PBEsol predicts that a substitutional arsenic impurity at the sulfur site (As_S) in ordered SnS₁.₅Te₀.₅ (R3̄m, no. 166) (1-in-12 replacement) has a substitution energy E_sub of 1.39 eV. SevenNet-l3i5 (machine-learned potential) gives a substitutional carbon impurity at the nitrogen site (C_N) in zinc-blende BN (1-in-27 replacement) a substitution energy E_sub of 3.16 eV. PW91 gives a substitutional sulfur impurity at the chlorine site (S_Cl) in ordered Cs₀.₅Rb₀.₅Cl (P4/mmm, no. 123) (1-in-16 replacement) (remark: doubtful: it includes the strain energy of another functional's geometry) a substitution energy E_sub of 3.37 eV. MACE-MPA-0 (machine-learned potential) gives Se substituting for P in AlB3P2Sb2 (Cmm2) (1 in 8) (remark: doubtful: it relaxed to a cell whose proportions differ from the given one's by over 8%) a substitution energy E_sub of 0.69 eV. PBE gives a substitutional aluminum impurity at the silicon site (Al_Si) in beta-Si₃N₄ (P6₃/m, no. 176) (1-in-12 replacement) a substitution energy E_sub of 1.29 eV. PBE gives a substitutional silver impurity at the copper site (Ag_Cu) in RbCuHfN₂ (P4̄m2, no. 115) (1-in-6 replacement) a substitution energy E_sub of 1.37 eV. PBE gives a substitutional bismuth impurity at the tin site (Bi_Sn) (next to 3 Ge and 1 Sn) in Sn₃Ge₂Si (P3m1, no. 156) (1-in-12 replacement) a substitution energy E_sub of 0.66 eV. PBEsol gives a substitutional phosphorus impurity at the carbon site (P_C) (site 5 of 5) in Hf₂Si₃C₅ (P3m1, no. 156) (1-in-15 replacement) a substitution energy E_sub of -0.07 eV. SevenNet-0 (machine-learned potential) gives S substituting for N (next to 3 Sn and 1 Zn) in ZnSnN2 (R3m) (1 in 14) a substitution energy E_sub of 0.08 eV. PET-OMAD-S (machine-learned potential) predicts that a substitutional zinc impurity at the silver site (Zn_Ag) in Cs₂YAgCl₆ (Fm3̄m, no. 225) (1-in-4 replacement) has a substitution energy E_sub of 0.07 eV. LDA gives a substitutional silicon impurity at the tin site (Si_Sn) in SrAlSnH (P3m1, no. 156) (1-in-9 replacement) (remark: doubtful: it includes the strain energy of another functional's geometry) a substitution energy E_sub of 0.19 eV. r²SCAN+rVV10 predicts that a substitutional gallium impurity at the molybdenum site (Ga_Mo) (next to 6 S) in ordered MoS₁.₅Se₀.₅ (R3m, no. 160) (1-in-8 replacement) (remark: doubtful: it includes the strain energy of another functional's geometry) has a substitution energy E_sub of 4.61 eV. optB88-vdW gives a substitutional tin impurity at the sodium site (Sn_Na) in rock-salt NaH (1-in-16 replacement) (remark: doubtful: it includes the strain energy of another functional's geometry) a substitution energy E_sub of 3.56 eV. PBEsol predicts that a substitutional molybdenum impurity at the iron site (Mo_Fe) in BaFeCoAs₂ (I4̄m2, no. 119) (1-in-5 replacement) (remark: doubtful: it includes the strain energy of another functional's geometry) has a substitution energy E_sub of 0.43 eV. PET-OMAD-S (machine-learned potential) predicts that a substitutional carbon impurity at the nitrogen site (C_N) (next to 1 Mo and 2 W) in WMo₂AlN₄ (P1, no. 1) (1-in-12 replacement) has a substitution energy E_sub of 1.42 eV. PBEsol gives In substituting for Ge in NaLiGeTeO6 (R3) (1 in 4) a substitution energy E_sub of 2.86 eV. vdW-DF gives Mo substituting for Ta in WC-type TaC (P-6m2) (1 in 18) (remark: doubtful: it includes the strain energy of another functional's geometry) a substitution energy E_sub of 0.20 eV. PBE gives Ag substituting for Mg in MgCu3S2Se2 (P3m1) (1 in 4) (remark: doubtful: it includes the strain energy of another functional's geometry) a substitution energy E_sub of 3.04 eV. MACE-MPA-0+D3(BJ) (machine-learned potential) gives a substitutional silicon impurity at the nitrogen site (Si_N) in Ge₃N₄ (I4̄3d, no. 220) (1-in-16 replacement) a substitution energy E_sub of 2.25 eV. PBE+D3(BJ) gives Al substituting for Mg (site 2 of 3) in MgSnO2 (Pm) (1 in 6) a substitution energy E_sub of 0.74 eV. PBEsol gives Pb substituting for In (next to 3 In and 11 Li) in Li5In4 (P-3m1) (1 in 16) a substitution energy E_sub of 0.31 eV. WC predicts that In substituting for Si in hexagonal WSi2 (P6222) (1 in 18) (remark: doubtful: it includes the strain energy of another functional's geometry) has a substitution energy E_sub of 2.12 eV. PBE predicts that a substitutional boron impurity at the carbon site (B_C) in NbMo₂CN₂ (P3m1, no. 156) (1-in-4 replacement) has a substitution energy E_sub of 0.10 eV. r2SCAN gives a substitutional sulfur impurity at the selenium site (S_Se) in ThOSe (P4/nmm, no. 129) (1-in-8 replacement) a substitution energy E_sub of -0.35 eV. r²SCAN+rVV10 gives Nb substituting for Mo in WMoSe4 (P-6m2) (under -1.2% of biaxial strain in the (0001) plane, 1 in 4) (remark: doubtful: it includes the strain energy of another functional's geometry) a substitution energy E_sub of -0.24 eV. PBE predicts that a substitutional palladium impurity at the nickel site (Pd_Ni) (site 3 of 3) in NiCuAl₃ (P3m1, no. 156) (1-in-9 replacement) has a substitution energy E_sub of -0.22 eV. PBEsol gives a substitutional silicon impurity at the aluminum site (Si_Al) (site 4 of 4) in TiTaAl₄ (Amm2, no. 38) (1-in-24 replacement) a substitution energy E_sub of -0.03 eV. r²SCAN+rVV10 predicts that a substitutional phosphorus impurity at the sulfur site (P_S) (site 2 of 3) in ordered HfS₁.₇₅Se₀.₂₅ (P3m1, no. 156) (1-in-21 replacement) (remark: doubtful: it includes the strain energy of another functional's geometry) has a substitution energy E_sub of 3.05 eV. rev-vdW-DF2 gives P substituting for Se (next to 3 W) in TaWS3Se (P3m1) (1 in 6) a substitution energy E_sub of 1.28 eV. PBEsol predicts that a substitutional boron impurity at the carbon site (B_C) in Zr₂CS MAX phase (1-in-8 replacement) has a substitution energy E_sub of 0.62 eV. PBE predicts that a substitutional lead impurity at the aluminum site (Pb_Al) (site 4 of 5) in InAl₅N₆ (Cm, no. 8) (1-in-10 replacement) (remark: doubtful: it includes the strain energy of another functional's geometry) has a substitution energy E_sub of 5.53 eV. PBEsol gives a substitutional phosphorus impurity at the selenium site (P_Se) in MnSe (R3̄m, no. 166) (1-in-14 replacement) a substitution energy E_sub of 0.59 eV.